Simulation summary

| compound | system | theory | d(Ta–N) of the reacting pair at the TS [Å] | d(N–W) of the reacting pair at the TS [Å] |
|---|---|---|---|---|
| bare W(110) slab | reaction Ta(NMe2)5 → Ta(NMe2)4* + NMe2* (Ta(NMe2)5 = pentakis(dimethylamido)tantalum) at a full inhibitor layer of aniline (bound by aniline → C6H6N* + ½ H2; 2.0 per nm²), surface cell area 1.48 nm² | r2SCAN+rVV10 | 3.02 | 2.35 |